Calculated properties

When the etch step (*N)SiF3 + CHF3(g) → *N(CHF2) + SiF4(g) (CHF3 breaking the last Si-N back bond; once the site has reacted with 2 HF) on β-Si$_3$N$_4$(0001) slab capped with 6.0 NH$_2$/nm² and 6.0 NH/nm² (supercell cross-section 1.50 nm²) is calculated with r²SCAN+rVV10 (remark: not checked against measurements; a better way to the gas may need less), the E$_{des}$ of the gaseous product is 0.42 eV. When an unsupported (010) film with a thickness of 1.24 nm, made of TiSi$_2$ [Fddd, #70] (axes labelled so that a is shortest and c longest, 18-layer slab, both surfaces Si-terminated, cut plane 0.72 Å above the next Ti layer, 4.9 O atoms/nm² in an ordered overlayer on the upper surface, T = 300 K, transport along [100], atomic-sphere projection) is calculated with r²SCAN, the G$_{layer}$/G$_{total}$ (ballistic, layer 6 from the top, Si) is 1.4 %, the G$_{layer}$/G$_{total}$ (ballistic, layer 7 from the top, Si) is 1.2 %, the G$_{layer}$/G$_{total}$ (ballistic, layer 8 from the top, Ti) is 10.7 %, the G$_{layer}$/G$_{total}$ (ballistic, layer 9 from the top, Si) is 1.2 %, the G$_{layer}$/G$_{total}$ (ballistic, layer 10 from the top, Si) is 1.4 % and the G$_{layer}$/G$_{total}$ (ballistic, layer 11 from the top, Ti) is 12.5 %. We ran PBE0-D3(BJ)//ωB97X-D3(BJ) on ScBr$_3$ + Al(C$_2$H$_5$)$_3$ → Sc(C$_2$H$_5$)Br$_2$ + Al(C$_2$H$_5$)$_2$Br (gas-phase ligand exchange) (remark: not checked against measurements) and found that its 298 K reaction enthalpy is 18.0 kJ mol⁻¹. We ran LAK on r²SCAN geometries on an O atom (bonded to 1 In, 1 Ga and 1 Zn; to 2 In, 1 Ga and 1 Zn without the defect; 3.01 Å from the defect) at an O vacancy (charge +2; the missing O was bonded to 3 In; nearest metals In at 2.5 Å, In at 2.6 Å, In at 3.0 Å, Zn at 3.2 Å and Zn at 3.4 Å) in amorphous In-Ga-Zn oxide (In:Ga:Zn = 3:1:2) (remark: such values missed their lab check; a learned potential made the glass) and found that its NQCC C_Q for ¹⁷O is 3.94 MHz. We ran LAK on r²SCAN geometries on an In atom (bonded to 5 O; 3.49 Å from the defect) at an O vacancy (charge 0; the missing O was bonded to 3 In; nearest metals In at 2.3 Å, In at 2.3 Å, In at 2.4 Å, In at 2.8 Å and In at 3.2 Å) in a-InZnO (In:Zn = 5:1) (remark: such values missed their lab check, which had only other elements; a learned potential made the glass; the sign means little, as η is near 1) and found that its C_Q (e²qQ/h) of ¹¹⁵In is -163 MHz. When antimony diffusion by exchange with a vacancy in NbB$_2$ [P6/mmm, #191] (Nb-site substitutional–vacancy pair, vacancy also on the Nb site) is calculated with r²SCAN (remark: not checked against measurements; the ideal crystal is unstable in this method), the solute–vacancy binding energy (positive = attractive) is 0.54 eV. We ran RPBE//r²SCAN+rVV10 on the reaction GeH3CH3(g) → GeH2CH3* + H* (dissociative adsorption) at neighbouring atoms of two dimers in one row (bare Si and bare Si) on 2×1-reconstructed clean Si(001) (periodic surface cell, 2.36 nm²) (remark: not checked against measurements) and found that its reactant adsorption energy (negative if bound) is 0.01 eV. We ran DD-PBE0 on HSE06 geometries on the yttrium-yttrium pair (Y$_{\mathrm{Al}}$–Y$_{\mathrm{Al}}$) in α-Al$_2$O$_3$ (charge +1, spin 1/2, about C1 symmetry, nucleus: O with 3 Al at 1.88 to 2.01 Å and 1 Y at 2.51 Å, with the most spin) and found that its isotropic hyperfine interaction with the oxygen-17 nucleus is -54.3 MHz, its axial component of the ¹⁷O hyperfine tensor, (A∥ − A$_{iso}$)/2 is -103 MHz, its ¹⁷O quadrupolar coupling constant C$_Q$ is -10.8 MHz and its net spin within the atom's Voronoi cell is 0.639 electrons. When gaseous SnMe2(iPr) (name: isopropyldimethyltin) is calculated with binary-encounter-Bethe (BEB) theory on Hartree-Fock orbitals with an ωB97M-V threshold (remark: this method missed its lab check), the σ$_{max}$ (total electron-impact ionization) is 18.5 Å². We ran r²SCAN-D4/SMD//B3LYP-D4 with no outer waters on the aqueous conversion of [NbO(C10H13N2O8)(H2O)] (distorted pentagonal bipyramidal, singlet, ligand bound by 2 amine N and 3 carboxyl O, protonated at carboxyl O) to [Nb(C10H12N2O8)(OH)] (pentagonal bipyramidal, singlet, ligand bound by 2 amine N and 4 carboxyl O) (balanced by liquid water; ligand, in any protonation state: ethylenediaminetetraacetate) (remark: not checked against measurements) and found that its standard Gibbs free energy change at 25 °C is -22.0 kJ mol⁻¹. When the zinc-silicon pair (Zn$_{\mathrm{In}}$–Si$_{\mathrm{In}}$) in bixbyite In$_2$O$_3$ [Ia$\bar{3}$, #206] (net charge 0, at the In lattice position having 6 O atoms 2.13 to 2.23 Å away) is calculated with r²SCAN (remark: such values missed their lab check, which had only other elements), the initial-state In 3d core-level binding energy shift relative to the pristine crystal for an atom 3.8 Å from the defect center is -0.02 eV, the initial-state In 3d core-level binding energy shift relative to the pristine crystal for an atom 4.4 Å from the defect center is -0.11 eV, the initial-state In 3d core-level binding energy shift relative to the pristine crystal for an atom 4.6 Å from the defect center is -0.23 eV and the initial-state In 3d core-level binding energy shift relative to the pristine crystal for an atom 5.7 Å from the defect center is 0.36 eV. When the vacancy-silicon pair (V$_{\mathrm{N}}$–Si$_{\mathrm{Al}}$) in AlN (spin-polarized, total moment 1 μB at charge state -1 and 0 μB at charge state -2, not the lowest-energy structure but a metastable one at charge state -2) is calculated with HISS (remark: one charge is never the lowest (negative U); such values missed their lab check), the relaxation energy in charge state -1, from the equilibrium geometry of charge state -2 is 0.79 eV, the Huang-Rhys parameter for charge state -1, from the relaxed geometry of charge state -2 is 13, the effective vibrational quantum ħΩ at charge -1 along the generalized coordinate Q between charge states -1 and -2 is 54 meV, the relaxation energy in charge state -2, from the equilibrium geometry of charge state -1 is 0.76 eV, the Huang-Rhys parameter for charge state -2, from the relaxed geometry of charge state -1 is 12 and the effective vibrational quantum ħΩ at charge -2 along the generalized coordinate Q between charge states -1 and -2 is 54 meV. We ran HSE on a Si vacancy near the interface of SiO2 on Si(111) (1.5 Å into the Si from interface 2, at a site bonded to 4 Si) (remark: one site in one model; the carrier is trapped on other atoms nearby; this method missed its lab check) and found that its one third of the trace of the 29Si hyperfine tensor A, atom with the most spin, charge state -1 is -379.2 MHz. We ran r²SCAN+rVV10 on an F atom (bonded to C, and to Ti of the surface; one of 2 alike) of intact adsorbed CH2F2 on clean TiN(100) surface (at a coverage of 0.86/nm²) and found that its bond length d(F-C) is 1.37 Å, its adsorbate–substrate bond distance d(F–Ti) is 2.54 Å and its height above the topmost non-hydrogen atom of the adsorbate-free surface is 2.4 Å. When the reaction MoCpCl* → MoCl* + (Cp)* on Mo(110) is calculated with harmonic transition-state theory on optB88-vdW//rev-vdW-DF2 (remark: the same calculation in rev-vdW-DF2 missed its lab check on barriers; an adsorbate's ring lies on the surface, and has nearly left its metal), the log10 k$_{fwd}$ (s⁻¹) at 200 °C is 8.4, the log10 k$_{fwd}$ (s⁻¹) at 300 °C is 9.2 and the log10 k$_{fwd}$ (s⁻¹) at 400 °C is 9.7. When the gas-phase dissociative ionization e⁻ + SeH(NEt2) → SeH⁺ + NEt2 + 2 e⁻ is calculated with PBE0-D3(BJ)//ωB97X-D3(BJ) (remark: not checked against measurements), the thermodynamic energy threshold E$_{thr}$ at 0 K is 11.71 eV.